First-principles data

cubic LiPd₂Sn (Fm3̄m, cubic), iron-for-palladium substitution (Fe_Pd), substituted fraction x = 1/16
functional: DFT (PBEsol)
substitutional energy: 1.6 eV

triclinic Al₂GaIn₃N₆ (P1, triclinic), carbon-for-nitrogen substitution (C_N) (site 2 of 6), substituted fraction x = 1/12
functional: AM05
remark: doubtful: it includes the strain energy of another functional's geometry
substitutional energy: 3.9 eV

monoclinic ordered NiGe₀.₂₅Si₀.₇₅ (Pm, monoclinic), arsenic-for-silicon substitution (As_Si) (site 1 of 3), substituted fraction x = 1/12
functional: r2SCAN meta-GGA
remark: doubtful: it includes the strain energy of another functional's geometry
substitutional energy: 0.6 eV

InAl3O6 (R3), Pb substituting for In, 1 in 4
functional: TPSS
remark: doubtful: it includes the strain energy of another functional's geometry
substitutional energy: 2.7 eV

orthorhombic Al₄TaTi (Amm2, orthorhombic), lead-for-aluminum substitution (Pb_Al) (site 2 of 4), substituted fraction x = 1/24
functional: PET-OMAD-S (machine-learned potential)
substitutional energy: 2.1 eV

monoclinic ordered In₀.₂₅Ga₀.₃₇₅Al₀.₃₇₅N (Pm, monoclinic), germanium-for-aluminum substitution (Ge_Al) (site 2 of 3), substituted fraction x = 1/6
functional: DFT (PBEsol)
substitutional energy: 3.5 eV

Sn5SSe9 (P3m1), Cl substituting for Se (site 8 of 9), 1 in 27
functional: PBEsol+D3(BJ)
remark: doubtful: it includes the strain energy of another functional's geometry
substitutional energy: -0.8 eV

tetragonal AlCuNi (I4mm, tetragonal), indium-for-aluminum substitution (In_Al), substituted fraction x = 1/9
functional: PW91
remark: doubtful: it includes the strain energy of another functional's geometry
substitutional energy: 1.6 eV

hexagonal CMoN₂Ti₂ (P6̄m2, hexagonal), sulfur-for-nitrogen substitution (S_N), substituted fraction x = 1/8
functional: DFT (PBEsol)
substitutional energy: 1.7 eV

tetragonal CeCu₂Ge₂ (I4/mmm, tetragonal), silicon-for-germanium substitution (Si_Ge), substituted fraction x = 1/10
functional: DFT (PBE)
substitutional energy: -0.2 eV

rhombohedral KNbO₃ (R3m, rhombohedral), tantalum-for-niobium substitution (Ta_Nb), substituted fraction x = 1/9
functional: r2SCAN meta-GGA
substitutional energy: -0.7 eV

trigonal Ge₅Si₆Sn (P3m1, trigonal), manganese-for-silicon substitution (Mn_Si) (site 4 of 6), substituted fraction x = 1/18
functional: DFT (PBE)
remark: doubtful: it includes the strain energy of another functional's geometry
substitutional energy: 1.4 eV

Li (Im-3m), La substituting for Li, 1 in 54
functional: MACE-MPA-0 (machine-learned potential)
substitutional energy: 0.7 eV

orthorhombic ordered SnS₁.₅Se₀.₅ (Imm2, orthorhombic), chlorine-for-selenium substitution (Cl_Se), substituted fraction x = 1/4
functional: MACE-MPA-0+D3(BJ) (machine-learned potential)
substitutional energy: -0.8 eV

rock-salt AgBr (Fm-3m), S substituting for Br, 1 in 16
functional: MACE-MPA-0 (machine-learned potential)
substitutional energy: 1.0 eV

tetragonal ordered Ga₀.₇₅Al₀.₂₅As (P4̄m2, tetragonal), iron-for-gallium substitution (Fe_Ga) (site 2 of 2), doped at 1 in 12, biaxially strained by +1% in the (001) plane
functional: SevenNet-0 (machine-learned potential)
substitutional energy: 1.6 eV

orthorhombic Al₄CoCu₂Ir (Cmm2, orthorhombic), palladium-for-copper substitution (Pd_Cu), substituted fraction x = 1/8
functional: r2SCAN meta-GGA
remark: doubtful: it includes the strain energy of another functional's geometry
substitutional energy: -1.0 eV

HfSiC2 (P3m1), La substituting for Hf (site 3 of 3), 1 in 12
functional: DFT (PBEsol)
substitutional energy: 2.8 eV

orthorhombic IrPt₇ (Cmmm, orthorhombic), silver-for-iridium substitution (Ag_Ir), substituted fraction x = 1/4
functional: PET-MAD-S 1.6 (machine-learned potential)
substitutional energy: -0.3 eV

tetragonal ordered W₀.₅Mo₀.₅O₃ (P4mm, tetragonal), vanadium-for-tungsten substitution, substituted fraction x = 1/4
functional: DFT (PBEsol)
substitutional energy: 1.6 eV

triclinic Bi₂MnSe₂Te₂ (P1, triclinic), arsenic-for-selenium substitution (As_Se) (next to 3 Bi), substituted fraction x = 1/8
functional: SevenNet-0+D3(BJ) (machine-learned potential)
substitutional energy: 0.9 eV

tetragonal AlGaN₃Sc (I4mm, tetragonal), cadmium-for-gallium substitution (Cd_Ga), substituted fraction x = 1/5
functional: PET-MAD-S 1.6 (machine-learned potential)
substitutional energy: 2.5 eV

GaAl5P4Sb2 (P1), Ge substituting for Sb (next to 4 Al), 1 in 4
functional: vdW-DF-cx
remark: doubtful: it includes the strain energy of another functional's geometry
substitutional energy: 0.4 eV

trigonal ordered Cd₀.₇₅Hg₀.₂₅Se (P3m1, trigonal), gold-for-cadmium substitution (Au_Cd) (site 1 of 3), substituted fraction x = 1/12
functional: PET-MAD-S 1.6 (machine-learned potential)
substitutional energy: 2.2 eV